DFT results

Compound  System  Theory  Remark  Result
Cl-covered Ge(110)  reaction PH3(g) + Cl* → PH2* + HCl(g) (exchange with a surface group; the two bonds swap partners) at a surface Ge atom, 1.36 nm² surface cell  ωB97M-V//r2SCAN+rVV10  not checked against measurements; includes the strain of a crowded layer  activation barrier from the adsorbed state 2.22 eV; transition-state energy relative to the separated reactants 2.02 eV; energy barrier of the reverse surface reaction, from adsorbed products 2.20 eV; energetic span of the reaction path, desorption included (largest rise from any state to a later one) 2.22 eV
surface-fluorinated monoclinic HfO2(-111) (F coverage: 18.3 atoms/nm²)  ligand transfer F* + SiFCl3 → Cl* + SiF2Cl2, which hands Cl to a top Hf atom (originally bonded to 5 F and 3 O), 1.31 nm² surface cell  RPBE//r2SCAN+rVV10  r2SCAN+rVV10 missed its lab check on barriers; the barrier may be largely the molecule's release from another site; the starting site has a lower form; the surface is metastable, as it has a lower form  intrinsic activation energy (relative to the adsorbed reactant) 1.25 eV; transition-state energy relative to the separated reactants 1.76 eV; transition-state energy relative to the adsorbed products 0.47 eV
OH-terminated α-cristobalite SiO2(101), 4.9 single SiOH/nm²  reaction O-Hf(NEt2)3* + H → O-Hf(NEt2)2* + HNEt2 (ligand's removal by a hydrogen atom; following O-H* + Hf(NEt2)4 → O-Hf(NEt2)3* + HNEt2; the grafted Hf is bonded to one O and one OH of the surface), 1.63 nm² surface cell  HSE06-D3(BJ)//r2SCAN+rVV10  not checked against measurements; a lower path may exist  reaction barrier referenced to the starting point of the path 0.46 eV; transition-state energy relative to the separated reactants 0.43 eV; energy barrier of the reverse surface reaction, from adsorbed products 1.00 eV; energetic span of the reaction path, desorption included (largest rise from any state to a later one) 0.59 eV
clean AlAs(110)  reaction Mg (adatom) + Al (top layer) → Mg (top layer) + Al (adatom) (an adatom's exchange into the top layer), 1.36 nm² cell  RPBE//r2SCAN+rVV10  not checked against measurements  activation energy Ea 1.34 eV
otherwise unpassivated InN(10-10) surface  reaction SiH3* + H* → SiH2* + H2(g) (elimination from an adsorbed fragment; the group's H leaves with the other site's H) at two bonded surface atoms (In-H and N-SiH3), 1.61 nm² surface cell  RPBE//r2SCAN+rVV10  not checked against measurements; no saddle was found  activation energy Ea 1.73 eV
(0001) face of β-Si3N4 bearing 6.0 NH2 and 6.0 NH per 100 Å²  reaction N-H* + [Cu(iPr-amd)]2 → N-Cu2(iPr-amd)* + HiPr-amd (first ligand exchange; iPr-amd = N,N'-diisopropylacetamidinato), 1.50 nm² supercell  RPBE//r2SCAN+rVV10  r2SCAN+rVV10 missed its lab check on barriers; crowded by its periodic images  Ea (from the adsorbed state) 1.49 eV; transition-state energy relative to the separated reactants 2.28 eV; reverse energy barrier from the product state before desorption 0.57 eV
HfF4(100)  ligand transfer F* + SnCl4 → Cl* + SnFCl3, which hands Cl to a top Hf atom (originally bonded to 6 F), 1.52 nm² surface cell  HSE06-D3(BJ)//r2SCAN+rVV10  r2SCAN+rVV10 missed its lab check on barriers; a higher saddle may lie on the way  intrinsic activation energy (relative to the adsorbed reactant) 0.46 eV; transition-state energy relative to the separated reactants -0.25 eV; transition-state energy relative to the adsorbed products 0.06 eV; effective barrier including desorption, defined as the largest rise from any state to a later state 1.29 eV
a-SiC:H (42 at.% H, Si40C44H60)  reaction Si-H + H2S → Si-SH + H2 of one molecule with one Si-H bond, bond with the minimum transition-state energy among those sampled  rev-vdW-DF2 on r2SCAN+rVV10 geometries  barely checked against measurements; the glass is a bond-switching model; probably about 0.2 eV too low, to judge by coupled cluster on molecules  activation energy relative to the molecule's lowest-energy state next to the bond 1.38 eV
hydroxylated wurtzite ZnO (0001) bearing 5.6 bridging OH/nm²  reaction O-H* + InCl3 → O-InCl2* + HCl (first ligand exchange), 1.08 nm² supercell  r2SCAN+rVV10  this method missed its lab check on barriers; the polar slab has an unscreened field; the saddle may be that of another motion  activation barrier from an intermediate 2.30 eV; transition-state energy relative to the separated reactants -1.47 eV; Eb,rev from an intermediate state 1.09 eV; overall barrier for reaction and desorption, taken as the largest uphill energy difference from any earlier to any later state 2.76 eV
NH-terminated TiN(111) with NH at every N site of the next layer  reaction N-H* + TiBr4 → N-TiBr3* + HBr (first ligand exchange), 0.93 nm² surface cell  RPBE//r2SCAN+rVV10  r2SCAN+rVV10 missed its lab check on barriers; a higher saddle may lie on the way; a lower path may exist  forward barrier, highest climb from a minimum to a saddle point 1.57 eV; transition-state energy relative to the separated reactants 1.32 eV; barrier for the back reaction out of an intermediate 0.47 eV
OH-terminated anatase TiO2(001) with 4.7 terminal OH groups per nm²  reaction O-H* + TiCp2Me2 → O-Ti(C5H5)2Me* + CH4 (first ligand exchange), 1.28 nm² surface cell  r2SCAN+rVV10  this method missed its lab check on barriers  activation barrier from the adsorbed state 0.24 eV; transition-state energy relative to the separated reactants -0.53 eV; energy barrier of the reverse surface reaction, from adsorbed products 2.05 eV; energetic span of the reaction path, desorption included (largest rise from any state to a later one) 0.24 eV
unpassivated In0.5Ga0.5As(110) surface  etch step *InF + HF(g) → *InF-F + H (on 1 As) (HF splitting its H-F bond; once the site has reacted with 1 HF), 1.46 nm² surface cell  RPBE//r2SCAN+rVV10  not checked against measurements; a higher saddle may lie on the way; the alloy is an ordered stand-in; the saddle covers only a later part of the step  energy barrier from the adsorbed reactants to the transition state 0.90 eV; transition-state energy relative to the separated reactants 0.19 eV